Relaxed structures from a DFT study of interstitial O near the interface of Hf0.5Zr0.5O2/SiO2 on Si(001)

They can include metastable forms and reference structures, such as a clean host or a free molecule. Learned potentials proposed many of the starting structures, and made any amorphous part.

A periodic cell (H4Hf17O131Si122Zr16, charge -2), relaxed in r2SCAN:
290
Lattice="10.8885 0 0 0 10.8885 0 1.0861 -0.355 38.0228" pbc="T T T"
O 2.862 2.757 0.171
O 8.319 8.141 0.208
Si 9.478 9.282 0.236
Si 4.048 3.877 0.276
Si 1.606 1.749 0.425
Si 2.019 7.061 0.362
Si 4.113 9.411 0.406
Si 7.215 6.983 0.486
Si 7.527 1.815 0.556
Si 9.2 3.603 0.593
Si 0.258 8.17 1.526
Si 2.846 0.076 1.615
Si 5.694 2.809 1.642
Si 8.512 0.044 1.7
Si 3.051 5.491 1.715
Si 5.647 8.22 1.728
Si 8.328 5.409 1.793
Si 0.115 2.794 1.852
Si 4.288 1.413 2.971
Si 9.799 6.828 2.99
Si 1.539 9.559 2.99
Si 7.048 9.607 3.029
Si 1.575 4.194 3.062
Si 4.355 6.84 3.122
Si 9.795 1.327 3.19
Si 6.94 4.135 3.153
Si 5.647 0.064 4.375
Si 8.361 2.742 4.437
Si 2.943 2.778 4.369
Si 0.23 5.529 4.434
Si 2.924 8.227 4.381
Si 8.416 8.206 4.358
Si 0.272 -0.015 4.486
Si 5.66 5.507 4.527
Si 1.617 1.417 5.782
Si 6.99 1.405 5.78
Si 4.26 4.128 5.797
Si 9.745 4.135 5.769
Si 1.578 6.89 5.779
Si 7.069 6.882 5.798
Si 9.743 9.542 5.788
Si 4.296 9.587 5.756
Si 8.374 0.044 7.112
Si 0.226 2.777 7.129
Si 5.645 2.779 7.134
Si 2.92 5.522 7.134
Si 5.673 8.24 7.133
Si 2.963 0.068 7.153
Si 8.405 5.499 7.156
Si 0.214 8.209 7.158
Si 4.317 1.437 8.522
Si 9.723 1.416 8.476
Si 7.007 4.138 8.492
Si 1.568 4.17 8.493
Si 4.302 6.866 8.493
Si 9.751 6.861 8.534
Si 1.575 9.586 8.492
Si 7.034 9.602 8.503
Si 11.068 0.04 9.83
Si 2.961 2.844 9.842
Si 5.702 0.091 9.866
Si 8.355 2.769 9.853
Si 5.658 5.501 9.86
Si 11.101 5.5 9.887
Si 2.956 8.247 9.853
Si 8.373 8.231 9.876
Si 1.56 1.451 11.084
Si 9.684 4.146 11.206
Si 1.59 6.886 11.211
Si 6.996 6.871 11.225
Si 4.352 9.614 11.194
Si 7.025 1.434 11.291
Si 4.329 4.165 11.279
Si 9.709 9.599 11.261
Si 2.982 0.178 12.414
Si 11.061 2.726 12.453
Si 8.336 5.517 12.595
Si 2.971 5.581 12.596
Si 5.675 8.249 12.611
Si 11.113 8.238 12.573
Si 8.332 0.034 12.684
Si 5.687 2.804 12.688
Si 1.532 4.129 13.714
Si 1.667 9.691 13.723
Si 9.758 1.404 13.94
Si 9.738 6.879 13.928
Si 4.27 1.413 13.976
Si 4.252 6.994 14.031
Si 7.011 4.197 14.083
Si 6.986 9.56 14.12
Si 0.554 0.274 15.137
Si 2.612 2.643 15.129
Si 10.959 5.273 15.1
Si 3.266 8.842 15.198
Si 5.088 10.469 15.238
Si 8.727 3.034 15.257
Si 5.826 5.865 15.345
Si 8.232 7.944 15.41
O 1.557 1.482 15.576
O 9.894 4.126 15.622
O 7.053 6.868 15.737
H 0.922 5.913 16.118
O 2.96 3.457 16.476
O 11.203 10.337 16.518
H 5.391 -0.021 16.641
O 8.176 2.279 16.586
O 2.46 8.695 16.636
O 5.05 5.598 16.744
O 8.928 8.279 16.846
Si 1.299 9.474 17.508
O 6.295 3.606 17.748
O 10.111 6.076 17.811
Si 7.778 2.972 18.03
Si 2.482 3.6 18.044
O 1.06 4.358 18.135
Si 5.255 4.776 18.134
Si 9.783 7.621 18.085
O 11.202 8.422 18.215
O 8.951 4.022 18.299
O 2.088 10.409 18.553
O 2.507 2.113 18.657
O 3.775 4.382 18.674
Si 10.433 4.744 18.824
O 7.436 1.828 19.103
O 5.978 5.653 19.278
Si 2.076 0.831 19.531
O 8.982 7.765 19.507
O 11.449 1.065 19.996
O 6.583 10.298 19.959
O 10.534 3.655 20.07
Si 7.474 0.74 20.295
O 10.606 5.977 20.281
O 9.043 0.363 20.425
O 3.024 0.604 20.808
Si 6.5 5.374 20.797
Si 9.874 7.357 20.849
O 7.93 4.689 20.983
Si 10.326 1.014 21.121
Hf 5.969 9.025 21.331
O 6.497 6.91 21.411
O 10.412 8.738 21.409
O 5.445 4.334 21.508
O 7.005 1.301 21.727
Zr 9.843 4.454 21.714
O 3.319 5.751 21.678
O 4.206 8.232 22.042
O 10.052 2.339 22.078
O 3.047 3.106 22.142
O 1.603 7.658 22.101
Si 4.011 4.385 22.213
O 9.273 6.635 22.236
O 10.819 0.121 22.392
Si 3.05 7.153 22.42
O 7.371 9.091 22.623
O 5.063 10.502 22.61
Hf 3.276 0.989 22.733
O 11.444 4.81 23.091
Zr 11.516 9.141 23.07
Zr 7.515 7.103 23.341
O 2.479 9.97 23.282
Hf 6.601 0.741 23.598
O 1.62 1.774 23.617
O 4.975 1.966 23.717
O 3.92 4.588 23.868
O 6.685 5.244 23.893
Hf 10.448 1.483 23.985
O 9.081 4.492 24.014
O 8.413 1.786 24.094
Hf 1.909 3.753 24.135
O 3.281 7.143 24.093
Zr 4.337 9.199 24.167
O 5.764 7.644 24.29
Zr 10.409 5.889 24.738
O 11.461 7.733 24.654
O 10.684 10.553 24.821
O 8.741 7.372 24.905
Zr 7.58 3.567 24.975
Hf 5.087 5.888 25.041
O 6.144 10.092 24.955
O 3.672 0.294 25.137
O 11.09 3 25.271
O 1.378 5.379 25.504
O 6.613 1.577 25.648
Zr 4.593 2.167 25.801
O 2.743 2.969 25.925
O 5.65 3.999 25.917
Hf 2.099 7.238 26.012
O 3.628 8.708 26.078
O 6.687 6.262 26.476
O 3.761 5.991 26.564
O 8.621 9.669 26.588
O 9.818 5.939 26.682
Hf 10.52 10.382 26.815
Zr 6.815 10.587 26.797
O 8.016 3.67 26.938
Hf 8.311 7.508 26.888
O 1.226 9.047 26.94
O 1.46 0.739 26.977
Zr 3.022 10.42 26.954
O 9.944 1.423 27.079
Hf 0.957 2.684 27.144
O 4.742 0.767 27.431
O 6.506 8.744 27.666
Zr 6.519 4.835 27.917
O 1.838 6.775 28.097
O 9.943 7.858 28.166
O 7.311 1.035 28.285
O 10.421 3.843 28.268
Hf 8.887 2.444 28.417
O 4.926 3.521 28.416
O 2.266 3.683 28.392
Zr 3.341 5.421 28.516
O 8.059 6.056 28.648
Hf 9.996 5.789 28.81
O 5.195 6.314 28.952
Zr 11.713 8.458 29.044
O 2.784 9.606 28.95
O 10.602 10.28 28.953
Zr 5.619 1.778 29.257
O 0.914 1.807 29.491
O 7.297 3.385 29.471
Hf 5.76 8.247 29.462
O 5.398 10.391 29.775
O 3.728 1.424 29.978
O 11.089 6.873 30.233
Hf 2.367 2.893 30.279
O 9.248 1.819 30.351
O 2.909 5.03 30.454
O 7.373 8.136 30.465
Hf 3.58 10.282 30.595
Zr 10.879 0.435 30.662
O 9.562 4.6 30.826
O 4.399 8.391 30.995
O 0.947 9.309 30.985
O 5.844 2.455 31.335
Zr 7.928 3.186 31.452
O 1.996 0.796 31.723
O 1.064 3.625 31.75
Si 10.59 4.446 32.045
Si 7.718 8.369 32.019
O 3.505 3.307 32.176
O 7.103 4.906 32.165
Hf 11.176 7.804 32.196
O 9.182 7.823 32.301
O 9.89 0.072 32.419
O 2.401 7.163 32.364
O 7.471 9.919 32.399
Zr 2.521 5.125 32.534
Si 4.848 2.55 32.612
O 11.227 5.758 32.728
O 7.801 1.675 32.751
O 3.26 9.792 32.823
O 6.522 7.563 32.87
Si 8.407 0.211 33.023
Hf 4.08 7.904 33.025
Si 2.792 0.428 33.102
O 4.3 1.084 33.065
O 4.756 5.901 33.056
O 9.786 3.544 33.173
Si 6.401 5.906 33.181
O 5.455 3.3 33.94
O 11.228 8.673 34.006
O 1.962 0.739 34.429
O 2.444 5.173 34.526
O 7.212 5.799 34.604
O 8.236 0.03 34.655
Si 10 3.407 34.814
O 3.437 7.597 34.915
O 11.521 2.849 35.181
O 9.284 7.438 35.342
O 8.809 2.481 35.367
O 9.656 4.878 35.391
Si 10.783 8.114 35.431
Si 1.974 1.93 35.529
O 3.497 2.534 35.45
Si 5.122 2.796 35.459
Si 2.462 6.44 35.522
Si 7.813 1.225 35.648
O 6.204 1.572 35.648
Si 8.51 6.032 35.554
O 11.846 6.969 35.856
O 5.448 3.821 36.698
O 10.82 9.223 36.666
O 1.881 1.26 37.012
O 2.899 5.887 37.001
O 7.888 5.992 37.065
O 8.161 0.773 37.16
H 5.843 9.631 37.219
H 10.79 3.683 37.3
O 4.113 7.923 37.962

A periodic cell (H4Hf17O131Si122Zr16), relaxed in r2SCAN:
290
Lattice="10.8885 0 0 0 10.8885 0 1.0861 -0.355 38.0228" pbc="T T T"
O 2.86 2.73 0.143
O 8.323 8.111 0.198
Si 4.036 3.858 0.289
Si 9.464 9.269 0.263
Si 1.597 1.733 0.417
Si 2.008 7.046 0.381
Si 4.109 9.384 0.411
Si 7.205 6.969 0.498
Si 7.514 1.798 0.568
Si 9.188 3.576 0.6
Si 0.247 8.148 1.539
Si 2.833 0.049 1.606
Si 8.489 0.02 1.712
Si 5.679 2.782 1.65
Si 3.034 5.462 1.724
Si 5.637 8.195 1.74
Si 8.315 5.382 1.794
Si 0.106 2.764 1.852
Si 4.277 1.375 2.969
Si 9.791 6.792 2.992
Si 1.536 9.529 2.994
Si 7.039 9.571 3.042
Si 1.566 4.156 3.069
Si 4.349 6.803 3.127
Si 9.789 1.293 3.191
Si 6.933 4.101 3.156
Si 5.634 0.024 4.377
Si 2.934 2.734 4.37
Si 8.354 2.703 4.437
Si 0.218 5.488 4.436
Si 2.917 8.187 4.382
Si 8.409 8.163 4.361
Si 5.652 5.465 4.531
Si 0.263 10.833 4.489
Si 1.613 1.369 5.783
Si 6.985 1.358 5.777
Si 4.256 4.076 5.796
Si 9.739 4.088 5.77
Si 1.573 6.842 5.777
Si 7.065 6.834 5.799
Si 4.291 9.54 5.757
Si 9.74 9.492 5.788
Si 8.366 -0.011 7.105
Si 0.22 2.724 7.125
Si 5.641 2.724 7.133
Si 2.912 5.465 7.127
Si 5.668 8.187 7.13
Si 2.958 0.014 7.154
Si 8.398 5.446 7.157
Si 0.209 8.155 7.158
Si 4.319 1.375 8.521
Si 9.722 1.352 8.464
Si 1.566 4.109 8.488
Si 7.005 4.077 8.491
Si 4.299 6.803 8.479
Si 9.75 6.801 8.533
Si 1.575 9.525 8.491
Si 7.032 9.541 8.5
Si 11.063 -0.023 9.822
Si 8.355 2.695 9.839
Si 2.957 2.778 9.836
Si 5.648 5.437 9.85
Si 2.956 8.172 9.843
Si 5.698 0.02 9.866
Si 11.101 5.433 9.884
Si 8.373 8.17 9.871
Si 1.564 1.375 11.077
Si 9.69 4.061 11.191
Si 1.595 6.813 11.208
Si 6.99 6.803 11.207
Si 4.352 9.528 11.188
Si 7.033 1.358 11.281
Si 4.321 4.099 11.27
Si 9.714 9.533 11.255
Si 2.967 0.076 12.401
Si 11.071 2.649 12.45
Si 8.326 5.429 12.553
Si 2.969 5.508 12.604
Si 5.68 8.17 12.611
Si 11.12 8.168 12.561
Si 8.342 -0.037 12.683
Si 5.682 2.724 12.657
Si 1.544 4.037 13.73
Si 1.669 9.598 13.75
Si 4.286 1.304 13.926
Si 9.788 1.316 13.943
Si 9.733 6.784 13.871
Si 7.005 4.114 14.046
Si 4.263 6.912 14.041
Si 7.004 9.479 14.116
Si 2.645 2.51 15.083
Si 10.93 5.182 15.065
Si 0.569 0.178 15.177
Si 8.724 2.961 15.202
Si 3.299 8.769 15.208
Si 5.111 10.393 15.227
Si 5.845 5.772 15.334
Si 8.247 7.831 15.365
O 1.576 1.39 15.608
O 9.84 4.084 15.682
O 7.07 6.77 15.757
H 0.811 5.841 16.143
O 3.092 3.283 16.441
O 8.173 2.194 16.539
H 5.394 -0.07 16.629
O 11.241 10.258 16.59
O 2.531 8.648 16.683
O 5.097 5.468 16.755
O 9.005 8.111 16.797
Si 1.334 9.357 17.54
O 6.507 3.644 17.875
Si 7.855 2.762 18.022
Si 2.596 3.373 17.981
O 1.077 3.997 18.048
O 10.021 5.922 17.989
Si 9.812 7.526 18.076
Si 5.311 4.695 18.155
O 11.265 8.222 18.185
O 9.237 3.482 18.512
O 2.621 1.909 18.644
Si 10.515 4.507 18.637
O 3.837 4.201 18.658
O 2.03 10.236 18.706
O 7.386 1.589 19.008
O 5.917 5.61 19.348
O 8.918 7.873 19.422
Si 2.063 0.721 19.573
O 11.422 1.126 19.947
O 6.533 10.16 19.988
O 10.771 4.729 20.209
Si 7.445 0.603 20.271
O 9.03 0.224 20.407
O 2.923 0.577 20.93
Si 6.422 5.284 20.856
Si 9.241 8.261 20.949
Si 10.313 0.931 21.076
O 7.895 4.665 21.082
O 10.582 9.016 21.197
Hf 5.98 8.877 21.357
O 5.386 4.21 21.54
O 6.422 6.773 21.526
O 7.059 1.258 21.685
O 3.34 5.761 21.711
O 9.47 6.714 21.742
Zr 9.778 4.384 21.831
O 10.015 2.367 21.853
O 4.135 8.277 21.878
O 7.963 8.725 21.903
O 2.934 3.154 22.238
O 1.572 7.62 22.171
Si 3.972 4.38 22.277
O 10.816 0.189 22.431
Si 3.062 7.185 22.404
O 5.357 10.351 22.624
Hf 3.158 1.026 22.843
O 9.856 7.301 23.031
O 11.335 4.784 23.143
Zr 11.504 9.117 23.059
O 2.498 9.948 23.316
Zr 7.708 6.816 23.367
Hf 6.587 0.912 23.595
O 4.909 1.99 23.65
O 1.547 1.812 23.69
O 3.893 4.633 23.925
O 8.918 4.971 23.88
O 6.563 5.171 23.888
Hf 10.421 1.526 24.014
O 8.42 2.062 24.008
O 5.924 7.715 24.037
O 3.389 7.235 24.075
Hf 1.874 3.83 24.194
Zr 4.41 9.245 24.174
Zr 10.467 6.05 24.825
O 11.522 7.863 24.788
O 10.586 10.644 24.849
O 6.269 10.207 24.924
Hf 5.095 6.012 25.031
O 8.606 7.51 25.031
O 3.71 0.336 25.08
Zr 7.555 3.693 25.058
O 11.008 3.094 25.297
O 1.441 5.481 25.482
O 6.622 1.731 25.593
Zr 4.577 2.263 25.802
O 2.71 2.998 25.926
O 5.627 4.072 25.934
Hf 2.179 7.333 26.084
O 3.732 8.778 26.093
O 6.655 6.333 26.456
O 3.794 6.051 26.564
O 9.812 6.014 26.71
O 8.618 9.78 26.69
Zr 6.813 -0.22 26.824
O 1.468 0.798 26.934
Hf 10.534 10.443 26.875
O 8.02 3.784 26.969
Hf 8.272 7.626 26.972
O 1.288 9.136 26.97
Zr 3.03 10.488 26.973
O 9.945 1.486 27.131
Hf 0.925 2.734 27.201
O 4.737 0.873 27.391
O 6.473 8.83 27.656
Zr 6.502 4.939 27.962
O 1.898 6.867 28.11
O 9.974 7.936 28.172
O 7.293 1.157 28.255
O 10.408 3.928 28.282
O 4.915 3.63 28.439
O 2.256 3.751 28.38
Hf 8.886 2.525 28.471
Zr 3.36 5.467 28.548
O 8.037 6.163 28.663
Hf 9.98 5.866 28.851
O 5.202 6.399 28.96
O 2.809 9.707 28.959
O 10.627 10.343 28.97
Zr 0.849 8.52 29.083
Zr 5.618 1.878 29.287
O 0.903 1.877 29.447
O 7.292 3.471 29.488
Hf 5.739 8.34 29.486
O 5.414 10.497 29.764
O 3.722 1.512 29.954
O 11.111 6.924 30.229
Hf 2.345 2.963 30.285
O 9.252 1.888 30.364
O 2.904 5.084 30.448
O 7.362 8.207 30.454
Hf 3.602 10.381 30.617
Zr 10.887 0.501 30.689
O 9.548 4.683 30.823
O 4.401 8.488 31.001
O 0.936 9.371 31.002
O 5.832 2.526 31.336
Zr 7.917 3.259 31.5
O 1.98 0.874 31.698
O 1.042 3.69 31.74
Si 7.708 8.422 32.018
Si 10.573 4.515 32.05
O 3.488 3.366 32.166
O 7.075 4.971 32.161
Hf 11.168 7.869 32.237
O 9.175 7.87 32.273
O 9.879 0.125 32.407
O 2.396 7.221 32.356
O 7.464 9.973 32.381
Si 4.828 2.608 32.616
Zr 2.513 5.184 32.561
O 7.785 1.718 32.737
O 11.218 5.821 32.734
O 3.214 9.849 32.806
O 6.509 7.62 32.861
Si 8.394 0.258 33.025
O 4.278 1.122 33.005
Si 2.761 0.488 33.095
O 4.733 5.967 33.053
Hf 4.055 7.968 33.059
O 9.754 3.602 33.156
Si 6.38 5.968 33.191
O 5.436 3.339 33.943
O 11.198 8.726 34.026
O 1.926 0.793 34.407
O 2.433 5.216 34.524
O 8.227 0.065 34.644
O 7.187 5.848 34.603
Si 9.977 3.446 34.815
O 3.407 7.635 34.919
O 11.504 2.896 35.157
O 8.787 2.51 35.343
O 9.256 7.475 35.333
O 3.48 2.563 35.422
O 9.633 4.918 35.375
Si 1.952 1.972 35.532
Si 5.107 2.82 35.469
Si 2.437 6.473 35.544
Si 10.752 8.149 35.455
O 6.188 1.591 35.623
Si 8.485 6.069 35.565
Si 7.798 1.252 35.653
O 11.817 6.992 35.836
O 5.436 3.831 36.708
O 10.803 9.24 36.69
O 1.863 1.281 36.996
O 2.869 5.894 37.001
O 7.865 6.002 37.065
O 8.152 0.789 37.15
H 5.844 9.596 37.222
H 10.761 3.646 37.295
O 4.112 7.892 37.963

A periodic cell (H4Hf17O131Si122Zr16), relaxed in r2SCAN:
290
Lattice="10.8885 0 0 0 10.8885 0 1.0861 -0.355 38.0228" pbc="T T T"
O 2.86 2.74 0.139
O 8.325 8.123 0.194
Si 4.039 3.866 0.283
Si 9.469 9.28 0.259
Si 1.599 1.741 0.415
Si 2.016 7.061 0.379
Si 4.115 9.4 0.419
Si 7.212 6.979 0.496
Si 7.519 1.81 0.57
Si 9.192 3.59 0.602
Si 0.252 8.162 1.541
Si 2.837 0.064 1.615
Si 8.495 0.032 1.714
Si 5.683 2.795 1.652
Si 3.04 5.475 1.722
Si 5.645 8.206 1.743
Si 8.321 5.396 1.799
Si 0.112 2.776 1.852
Si 4.282 1.392 2.978
Si 9.796 6.808 2.999
Si 1.54 9.544 3
Si 7.045 9.585 3.048
Si 1.571 4.17 3.072
Si 4.354 6.816 3.131
Si 9.794 1.307 3.195
Si 6.937 4.116 3.16
Si 5.64 0.041 4.386
Si 8.36 2.719 4.444
Si 2.939 2.752 4.38
Si 0.226 5.504 4.444
Si 2.923 8.202 4.389
Si 8.415 8.18 4.372
Si 0.268 -0.038 4.497
Si 5.657 5.481 4.538
Si 1.618 1.386 5.794
Si 6.992 1.377 5.788
Si 4.262 4.095 5.807
Si 9.744 4.106 5.78
Si 1.58 6.859 5.788
Si 7.069 6.851 5.81
Si 9.746 9.513 5.801
Si 4.296 9.557 5.768
Si 8.373 0.011 7.122
Si 0.225 2.743 7.139
Si 5.648 2.745 7.146
Si 2.921 5.486 7.142
Si 5.673 8.206 7.145
Si 2.963 0.032 7.167
Si 8.404 5.465 7.171
Si 0.217 8.174 7.171
Si 4.325 1.395 8.534
Si 9.728 1.376 8.486
Si 1.572 4.13 8.502
Si 7.011 4.098 8.508
Si 4.305 6.824 8.502
Si 9.755 6.823 8.547
Si 1.581 9.544 8.509
Si 7.038 9.562 8.514
Si 11.068 -0.005 9.842
Si 2.965 2.8 9.85
Si 5.705 0.041 9.881
Si 8.36 2.723 9.865
Si 5.66 5.462 9.874
Si 11.109 5.458 9.898
Si 2.962 8.195 9.869
Si 8.379 8.193 9.891
Si 1.571 1.397 11.09
Si 9.695 4.1 11.214
Si 1.595 6.836 11.233
Si 7.001 6.832 11.239
Si 4.364 9.552 11.212
Si 7.038 1.375 11.302
Si 4.328 4.121 11.287
Si 9.717 9.553 11.283
Si 2.977 0.102 12.419
Si 11.072 2.673 12.456
Si 2.976 5.531 12.622
Si 8.35 5.478 12.596
Si 5.692 8.199 12.647
Si 11.12 8.19 12.597
Si 8.341 -0.021 12.716
Si 5.689 2.746 12.675
Si 1.543 4.058 13.736
Si 1.679 9.624 13.766
Si 4.291 1.328 13.949
Si 9.794 1.343 13.954
Si 9.743 6.834 13.956
Si 7.023 4.138 14.052
Si 4.265 6.937 14.064
Si 7.013 9.499 14.176
Si 2.638 2.532 15.09
Si 10.95 5.202 15.096
Si 0.569 0.201 15.187
Si 8.738 2.988 15.217
Si 3.291 8.79 15.241
Si 5.858 5.785 15.334
Si 5.105 10.418 15.261
Si 8.251 7.865 15.488
O 1.579 1.407 15.632
O 9.856 4.104 15.705
O 7.07 6.781 15.792
H 0.853 5.832 16.177
O 3.075 3.335 16.434
O 8.183 2.221 16.551
O 11.215 10.266 16.589
H 5.379 -0.037 16.662
O 5.108 5.436 16.74
O 2.505 8.667 16.707
O 8.915 8.126 16.977
Si 1.303 9.381 17.559
O 6.493 3.608 17.924
Si 7.869 2.762 18.044
Si 2.599 3.399 17.98
O 10.035 5.946 18.008
O 1.076 4.001 18.083
Si 5.311 4.688 18.149
Si 9.799 7.538 18.217
O 11.238 8.269 18.241
O 9.241 3.505 18.533
O 2.68 1.923 18.61
O 3.83 4.232 18.66
Si 10.518 4.53 18.657
O 1.991 10.282 18.712
O 7.453 1.559 19.012
O 5.917 5.627 19.323
Si 2.081 0.773 19.559
O 9.027 7.788 19.654
O 0.576 1.278 19.929
O 6.655 10.118 19.981
O 10.758 4.786 20.229
Si 7.537 0.576 20.277
O 9.131 0.252 20.436
Si 6.377 5.235 20.829
O 2.945 0.594 20.909
Si 10.375 1.045 21.071
O 7.827 4.577 21.067
O 1.874 7.88 21.192
Si 9.212 8.026 21.252
Hf 6.026 8.847 21.329
O 5.304 4.179 21.475
O 6.39 6.709 21.532
O 10.407 8.957 21.64
O 7.108 1.222 21.685
O 3.284 5.756 21.713
Zr 9.72 4.491 21.822
O 10.005 2.429 21.899
O 4.231 8.248 22.029
O 9.323 6.617 22.097
O 7.878 8.637 22.066
O 2.875 3.14 22.208
Si 3.91 4.369 22.242
Si 2.99 7.225 22.31
O 10.995 0.312 22.38
O 1.303 7.392 22.527
O 5.397 10.315 22.6
Hf 3.156 1.043 22.823
O 11.28 4.751 23.188
Zr 11.508 9.316 23.247
O 2.535 9.927 23.292
Zr 7.588 6.656 23.385
Hf 6.585 0.871 23.573
O 4.904 1.965 23.61
O 1.589 1.816 23.767
O 6.454 5.027 23.848
O 3.846 4.589 23.904
Hf 10.421 1.591 23.979
O 8.411 2.001 24.039
O 8.851 4.894 23.975
O 3.331 7.223 24.055
O 5.899 7.623 24.139
Zr 4.439 9.175 24.136
Hf 1.857 3.829 24.214
Zr 10.435 6.021 24.794
O 8.745 7.479 24.842
O 11.451 7.858 24.78
O 10.613 10.646 24.785
O 6.258 10.164 24.915
Hf 5.024 5.939 25.017
O 3.692 0.334 25.072
Zr 7.507 3.639 25.072
O 10.991 3.085 25.313
O 1.408 5.485 25.49
O 6.581 1.689 25.583
Zr 4.54 2.219 25.773
O 2.696 3.015 25.958
O 5.581 4.036 25.974
Hf 2.161 7.329 26.056
O 3.714 8.768 26.074
O 6.725 6.259 26.357
O 3.775 6.048 26.565
O 8.625 9.753 26.585
O 9.784 5.981 26.666
Hf 8.303 7.585 26.841
Zr 6.816 10.637 26.803
O 1.451 0.784 26.909
O 1.273 9.13 26.933
Hf 10.524 10.439 26.861
Zr 3.024 10.474 26.949
O 7.994 3.745 26.978
O 9.929 1.467 27.114
Hf 0.923 2.72 27.212
O 4.712 0.872 27.386
O 6.519 8.785 27.617
Zr 6.496 4.928 27.948
O 1.89 6.871 28.1
O 9.963 7.921 28.101
O 7.284 1.132 28.242
O 10.389 3.919 28.272
O 2.238 3.76 28.393
Hf 8.875 2.504 28.462
O 4.9 3.645 28.489
Zr 3.351 5.471 28.557
O 8.022 6.178 28.615
Hf 9.953 5.858 28.829
O 5.209 6.401 28.921
O 2.773 9.702 28.945
O 10.602 10.332 28.938
Zr 11.716 8.509 29.055
Zr 5.609 1.877 29.269
O 0.908 1.86 29.428
O 7.291 3.464 29.479
Hf 5.775 8.328 29.459
O 5.409 10.462 29.71
O 3.726 1.492 29.957
O 11.071 6.926 30.202
Hf 2.349 2.951 30.282
O 9.251 1.874 30.356
O 2.907 5.088 30.454
O 7.381 8.201 30.457
Hf 3.606 10.353 30.589
Zr 10.883 0.488 30.675
O 9.54 4.677 30.808
O 4.414 8.466 30.97
O 0.908 9.36 30.978
O 5.833 2.511 31.328
Zr 7.913 3.25 31.493
O 1.97 0.863 31.684
O 1.038 3.679 31.722
Si 10.57 4.506 32.032
Si 7.709 8.414 32.023
O 3.487 3.356 32.159
O 7.073 4.961 32.158
Hf 11.163 7.862 32.228
O 2.394 7.213 32.339
O 9.172 7.857 32.289
O 9.879 0.117 32.395
O 7.463 9.964 32.388
Si 4.827 2.596 32.608
Zr 2.51 5.175 32.56
O 7.788 1.711 32.732
O 11.219 5.813 32.712
O 3.214 9.838 32.773
O 6.503 7.611 32.855
Si 8.397 0.252 33.024
O 4.276 1.111 32.995
O 4.733 5.955 33.048
Hf 4.059 7.957 33.035
Si 2.759 0.476 33.076
O 9.756 3.598 33.145
Si 6.38 5.958 33.189
O 5.437 3.328 33.933
O 11.201 8.722 34.015
O 1.933 0.78 34.397
O 2.432 5.221 34.522
O 8.238 0.066 34.645
O 7.193 5.845 34.599
Si 9.982 3.444 34.805
O 3.412 7.639 34.898
O 11.508 2.886 35.144
O 8.789 2.514 35.335
O 9.263 7.475 35.329
O 3.483 2.556 35.412
O 9.642 4.918 35.364
Si 10.756 8.153 35.449
Si 1.957 1.96 35.522
Si 5.11 2.815 35.463
Si 2.445 6.482 35.538
O 6.194 1.588 35.618
Si 8.493 6.067 35.561
Si 7.805 1.254 35.652
O 11.825 7 35.832
O 5.439 3.829 36.7
O 10.807 9.246 36.683
O 1.868 1.278 36.991
O 2.883 5.912 36.996
O 7.877 6.003 37.063
O 8.159 0.8 37.151
H 5.85 9.617 37.231
H 10.764 3.657 37.295
O 4.119 7.91 37.965
